Calculated properties

At the HSE06 level, HfZrO4 (space group I-4m2) shows a theoretical electronic band gap of 5.60 eV.
At the DD-r²SCANH with spin-orbit coupling level, wurtzite aluminum antimonide shows a theoretical electronic band gap of 1.61 eV. In experiments on AlSb (F-43m), the band gap is 1.6 eV (300 K).